Co2Au3In2Bi (Pmm2); PBEsol; mean atomic volume: 19 Å³ per atom
SnHfS3Te (P3m1, no. 156); r2SCAN+rVV10; a-axis length: 3.740 Å; unit-cell parameter c: 12.42 Å; crystal density: 5.752 g/cm³; mean nearest-neighbour distance: 2.628 Å
Sn2Sc6C (P-3m1, no. 164); SevenNet-0 (machine-learned potential); c44: 13.33 GPa; ν_VRH: 0.388; polycrystalline longitudinal sound velocity: 4.532 km s⁻¹; transverse sound velocity v_t of the polycrystalline aggregate: 1.938 km s⁻¹; θ_D from elastic constants: 238.4 K
Ge5SSe3Te (R3m, no. 160); SevenNet-l3i5 (machine-learned potential) (remark: doubtful: it relaxed to a cell whose proportions differ from the given one's by over 8%); mean atomic volume: 24 Å³ per atom
Ga4Mn (Im-3m, no. 229); PBEsol (remark: not the ground state); mean atomic volume: 17 Å³ per atom
GaZr3C (Pm-3m, no. 221); TPSS; density of electronic states g(E) within roughly 0.2 eV on either side of the Fermi level: 0.466 states/eV per atom
Nb3Hf2Ta3C8 (P2/m); r2SCAN; mean atomic volume: 11 Å³ per atom
VIn3O7 (R3m, no. 160); HSE06; calculated direct band gap: 4.375 eV; directionally averaged hole effective mass (harmonic mean): 1.944 m₀
LuHBrI (P-3m1, no. 164); rev-vdW-DF2; c33: 32.12 GPa; c44: 6.93 GPa; ν_VRH: 0.248
SeOCl2 (P21/m, no. 11), 0.5 GPa; r2SCAN+D3(BJ); median optical transition energy: 6.207 eV
Nb2O5 (niobium(V) oxide) (Pnma, no. 62); PBEsol; median optical transition energy: 6.871 eV
Al2Zn5 (I4/mmm, no. 139), 2.5 GPa; PBEsol; optical reflectivity at a wavelength of 589 nm: 76.70 %; optical constant n at 589 nm: 3.395; extinction coefficient at 589 nm: 6.242; optical constant n at 193 nm: 0.186; extinction coefficient at 193 nm: 1.939
spinel Ti2ZnO4, -2% (111) biaxial strain; r2SCAN; density of electronic states g(E) within roughly 0.4 eV on either side of the Fermi level: 0.560 states/eV per atom; E_strain: 6.558 meV per atom; average in-plane stress (σ_xx + σ_yy)/2 (tensile > 0): -4.849 GPa
W3ReO12 (I4mm); r2SCAN (remark: doubtful: two programs disagree under PBEsol); optical reflectivity at a wavelength of 589 nm: 15.69 %; optical constant n at 589 nm: 2.304; extinction coefficient at 589 nm: 0.117; optical constant n at 193 nm: 1.216; extinction coefficient at 193 nm: 0.977
GaNiZr2 (P4/mmm, no. 123); r2SCAN; E_f: -0.4 eV/atom
Sn4AgAuPd2 (P-3m1, no. 164), ε = +1.5% along [0001], all other strain components zero; PBEsol (remark: doubtful); E_strain: 1.851 meV per atom
Ag4TeSeS6 (P1); GAM; E_f: 0.0 eV/atom
InCuSc2O5 (P3m1, no. 156); r2SCAN; a-axis length: 3.259 Å; unit-cell parameter c: 12.21 Å; crystal density: 5.150 g/cm³; mean nearest-neighbour distance: 2.090 Å; minimum first-shell distance around O: 1.989 Å; distance from O to its farthest first-shell neighbor: 2.394 Å
ZrSeTe (P3m1); r2SCAN+D3(BJ); crystal density: 5.836 g/cm³; mean nearest-neighbour distance: 2.759 Å; a-axis length: 3.886 Å; unit-cell parameter c: 6.479 Å; shortest interatomic distance involving Zr: 2.683 Å
AlFe3Y2 (R-3m, no. 166); r2SCAN; E_f: -0.1 eV/atom
CoPtRh3Al3 (P4mm); PBEsol+DMFT; highest long-lived on-site d-electron moment in the paramagnetic (PM) phase: 0.190 μB; largest instantaneous d-shell moment m_inst: 1.327 μB; quasiparticle mass enhancement factor m*/m_b: 1.190
GaPbAg2La4 (R-3m, no. 166), +2.4% [11-20] uniaxial strain; MACE-MPA-0 (machine-learned potential); E_strain: 2.369 meV per atom; uniaxial tensile stress (negative in compression): 1.116 GPa
SrCaCu2As2 (P-3m1), +1.5% uniaxial strain along [0001], other dimensions held; HSE06; calculated electronic band gap: 0.5 eV
defect chalcopyrite mercury gallium selenide (I-4, no. 82); PBEsol; mean atomic volume: 25 Å³ per atom